First-principles data

According to r²SCAN+rVV10, Bi3 S4 (C2/m, #12) has a plasma frequency of 2.71 eV, a rms Fermi velocity of 5.09 ×10⁵ m/s, a resistivity times mean free path of 36.4 ×10⁻¹⁶ Ω m², a lowest plasma frequency of 1.39 eV, a highest plasma frequency of 3.31 eV and a resistivity times mean free path along best axis of 23.8 ×10⁻¹⁶ Ω m².

At the r2SCAN level, Cu3 Dy1 Ga2 (P6/mmm, #191) shows an electrons per atom (filled shells, Dy 5d) of 2.3, a band centre from the Fermi level (filled shells, Dy 5d) of -2.38 eV, an electrons per atom (filled shells, Cu 3d) of 9.7, a band centre from the Fermi level (filled shells, Cu 3d) of -3.42 eV, an electrons per atom (filled shells, Ga 4s) of 1.2 and a band centre from the Fermi level (filled shells, Ga 4s) of -7.18 eV.

At the r2SCAN level, Y6Fe2Au (Immm) shows a net magnetic moment of 0.00 μB per atom.

At the r2SCAN level, Cu4 Ni2 Sc1 (I4/mmm, #139) shows a states at the Fermi level per eV per atom of its element (Sc 3d) of 0.73, a states at the Fermi level per eV per atom of its element (Ni 3d) of 0.62 and a states at the Fermi level per eV per atom of its element (Cu 3d) of 0.10.

At the r2SCAN level, Ni3 Pd1 Y4 (Pm, #6) (remark: metallic, and in good metals electrons carry most of the heat) shows a bulk over shear modulus of 4.34, a longitudinal sound speed of 4.04 km/s, a transverse sound speed of 1.69 km/s, a mean sound speed of 1.92 km/s, a Debye temperature of 208 K and a minimum lattice thermal conductivity of 0.55 W/(m K).

According to r²SCAN+rVV10, Np1 Rb2 S4 (I4/mmm, #139) has a mean Bader basin volume (Rb) of 28.9 Å³, a mean Bader basin volume (Np) of 17.1 Å³ and a mean Bader basin volume (S) of 33.7 Å³.

According to r2SCAN, Al3 Ir1 Pd2 Y3 (P-62m, #189) has a unscreened plasma energy of free electrons of 3.43 eV, a least unscreened plasma energy over polarisations of 2.78 eV, a lowest plasmon of 13.79 eV, a plasmonic quality −ε1/ε2 at 633 nm of 0.09, a sunlight absorbed by an opaque piece of 42 % and a daylight through a 10 nm film of 34 %.

At the r2SCAN level, Cu4 Pt1 Y5 (P4/mmm, #123) shows an interband ε2 (0.5 eV) of 52, an interband ε2 (0.75 eV) of 49, an interband ε2 (1 eV) of 25, an interband ε2 (1.25 eV) of 14, an interband ε2 (1.5 eV) of 9.2 and an interband ε2 (2 eV) of 5.9.

At the r2SCAN level, iron tetraboride (Immm, #71) shows a plasma frequency of 3.40 eV, a rms Fermi velocity of 4.61 ×10⁵ m/s, a resistivity times mean free path of 21.9 ×10⁻¹⁶ Ω m², a lowest plasma frequency of 2.94 eV, a highest plasma frequency of 3.92 eV and a resistivity times mean free path along best axis of 18.0 ×10⁻¹⁶ Ω m².

At the HSE06 level, Ag3MnCr2Se6 (C2/m) shows a theoretical band gap of 0.00 eV.

At the r2SCAN level, Ru2 Sn3 Y3 (C2/m, #12) shows a mean Bader basin volume (Y) of 17.1 Å³, a mean Bader basin volume (Ru) of 24.0 Å³ and a mean Bader basin volume (Sn) of 30.3 Å³.

According to r²SCAN+rVV10, Bi3 In1 S6 (R3m, #160) has an electron density of states mass of 0.43 m_e, an effective density of conduction states at 300 K of 7e+18 per cm³, a distance to the next conduction band of 0.19 eV, a hole mass of 1.0 m_e, a hole density of states mass of 1.1 m_e and an effective density of valence states at 300 K of 2.7e+19 per cm³.

According to r2SCAN, Hf2 Nb1 Ni1 (P4/mmm, #123) has a reflectance (450 nm) of 50 %, a reflectance (550 nm) of 62 %, a reflectance (633 nm) of 68 % and a reflectance (650 nm) of 69 %.

At the r2SCAN level, YMnGa2 (Cmcm) shows a plasma frequency of 3.49 eV, a rms Fermi velocity of 4.20 ×10⁵ m/s, a resistivity times mean free path of 19.1 ×10⁻¹⁶ Ω m², a lowest plasma frequency of 3.27 eV, a highest plasma frequency of 3.80 eV and a resistivity times mean free path along best axis of 14.8 ×10⁻¹⁶ Ω m².

At the HSE06 level, Ca1 O8 V4 (C2/m, #12) shows a theoretical least direct gap of 1.80 eV.

According to r2SCAN, As1 C1 Nb1 Ta1 (P-6m2, #187) has an electrons per atom (filled shells, Ta 5d) of 3.9, a band centre from the Fermi level (filled shells, Ta 5d) of -4.16 eV, an electrons per atom (filled shells, Nb 4d) of 4.1, a band centre from the Fermi level (filled shells, Nb 4d) of -3.82 eV, an electrons per atom (filled shells, C 2p) of 3.3 and a band centre from the Fermi level (filled shells, C 2p) of -5.04 eV.

At the r2SCAN level, Mg19 Si12 Sr5 (P-62m, #189) shows a states at the Fermi level of 0.056 per eV per atom.

According to r2SCAN, Y2ZrGaN (P4/mmm) has a permittivity at 633 nm (ε1) of 5.6 and a permittivity at 633 nm (ε2) of 23.

At the r²SCAN+U level, Ba₂La₃Cu₂CmO₁₀ (Amm2, #38) shows a formation energy of -2.93 eV per atom.

At the r2SCAN level, Ag1 Pd3 Sc4 (P4/mmm, #123) shows a volume of 18.4 Å³ per atom.

According to r2SCAN, Al4 Ni1 Pd1 Y2 (Amm2, #38) has a mean Bader charge (Y) of 1.61 e, a mean Bader charge (Ni) of -3.00 e, a mean Bader charge (Pd) of -3.38 e and a mean Bader charge (Al) of 0.79 e.

At the r2SCAN level, B1 Ga1 O4 Sr1 (Pccn, #56) shows a gap slope with pressure of 33.3 meV/GPa, a theoretical gap slope with log volume of -2.29 eV, a theoretical least direct gap slope with log volume of -2.29 eV and a hydrostatic bulk modulus of 68.8 GPa.

At the r2SCAN level, ZrCoAl3 (Pnma) shows a colour CIELAB (L*) of 73, a colour CIELAB (a*) of 1, a colour CIELAB (b*) of -2 and a colour CIELAB (C*) of 2.

At the r2SCAN level, SrTaF6 (R-3m) shows a quadrupole coupling size (Ta) of 1022 MHz, a highest NQR line (Ta) of 219 MHz, a field gradient Vzz (F) of 6.39 ×10²¹ V/m² and a field gradient's asymmetry (F) of 0.35.